SnRuCa, (100)-oriented film, thickness t ≈ 9 Å (ordered-cell indices)
functional: DFT-PBEsol
lattice constant a: 4.508 Å
lattice constant b: 6.824 Å
mean distance to the nearest neighbour: 2.712 Å
height between the outermost atoms: 6.848 Å

Ba4SSe3 (Pmmm), Cl atom occupying a S lattice site, on 1 of 4 sublattice sites
functional: DFT-r2SCAN
lattice constant a: 4.660 Å
lattice constant b: 6.594 Å
lattice constant c: 9.310 Å
mean distance from the doped site to its 6 nearest neighbours: 3.380 Å
change in volume per atom: -0.167 %

Y3ScO6 (R-3), La substituting for Y, 1 in 12
functional: DFT-HSE06
lattice constant a: 9.459 Å
lattice constant c: 10.98 Å
mean distance from the doped site to its 6 nearest neighbours: 2.385 Å
change in volume per atom: 1.193 %

SeS2 (P1), Ga atom occupying a Se lattice site (site 1 of 2), on 1 of 12 sublattice sites
functional: rVV10
lattice constant a: 4.429 Å
lattice constant b: 6.314 Å
lattice constant c: 6.160 Å
mean distance from the doped site to its 2 nearest neighbours: 2.518 Å
change in volume per atom: -1.443 %

Al2B3N5 (Imm2)
functional: DFT-HSE06
lattice constant a: 2.746 Å
lattice constant b: 13.67 Å
lattice constant c: 3.992 Å

Ag2SnBiTe4 (P2/m), Sb substituting for Bi, 1 in 4
functional: DFT-r2SCAN
lattice constant a: 7.440 Å
lattice constant b: 4.331 Å
lattice constant c: 7.529 Å
mean distance from the doped site to its 6 nearest neighbours: 3.083 Å
change in volume per atom: -0.561 %

ZnRh2Ba2 (R-3m)
functional: DFT-r2SCAN
lattice constant a: 4.511 Å
lattice constant c: 28.24 Å
density: 5.463 g/cm³
mean distance to the nearest neighbour: 2.668 Å
shortest distance between two atoms: 2.612 Å

RhPt8Al2 (C2/m)
functional: DFT-r2SCAN
lattice constant a: 13.96 Å
lattice constant b: 3.925 Å
lattice constant c: 6.236 Å
density: 17.50 g/cm³
mean distance to the nearest neighbour: 2.618 Å
β of the conventional cell: 107.5 °

beta-HgS (F-43m), Pb atom occupying a Hg lattice site, 12.5% Pb doping
functional: DFT-r2SCAN
lattice constant a: 6.008 Å
mean distance from the doped site to its 4 nearest neighbours: 2.777 Å
change in volume per atom: 4.096 %

Al5Cu, (110)-oriented film, parent-cubic {111} orientation, with a thickness of about 9 Å
functional: DFT-PBEsol
lattice constant a: 4.765 Å
lattice constant b: 8.538 Å
mean distance to the nearest neighbour: 2.684 Å
height between the outermost atoms: 6.783 Å

alpha-MoNiO4, Na atom occupying a Mo lattice site (site 2 of 2), on 1 of 4 sublattice sites
functional: DFT-r2SCAN
lattice constant a: 9.505 Å
lattice constant b: 8.561 Å
lattice constant c: 7.748 Å
mean distance from the doped site to its 4 nearest neighbours: 2.152 Å
change in volume per atom: -0.126 %

Sn4Ge3Si5 (Pm), Pb atom occupying a Sn lattice site (next to 2 Si and 2 Sn), on 1 of 8 sublattice sites
functional: DFT-r2SCAN
lattice constant a: 7.255 Å
lattice constant b: 4.134 Å
lattice constant c: 10.22 Å
mean distance from the doped site to its 4 nearest neighbours: 2.699 Å
change in volume per atom: 0.620 %